Computed values

According to PET-OMat-S (machine-learned potential), ordered In$_{0.2}$Al$_{0.8}$Sb (Imm2) has a mean atomic volume of 31 Å3/atom.
At the r²SCAN level, Y2AsSb (P63/mmc) shows a mean atomic volume of 28 Å3/atom.
At the HISS level, Nb$_2$Fe$_3$Mo (R$\bar{3}$m) shows a mean atomic volume of 13 Å3/atom.
At the SevenNet-l3i5 (machine-learned potential) level, Zr$_5$Ru$_4$Co (P4/mmm) shows a mean atomic volume of 17 Å3/atom.